Q: What does DD-PBE0 on HSE06 geometries give for N on Ga's site in wurtzite GaN (space group P63mc) (charge -1, spin 1/2, about Cs symmetry, nucleus: Ga with 4 N at 1.92 to 1.99 Å, 2.75 Å from the atom with the most spin, mean of 2 alike)?
A: The ⁶⁹Ga quadrupole coupling constant is 15.4 MHz and the site spin magnetisation (Voronoi-cell integration) is 0.024 electrons.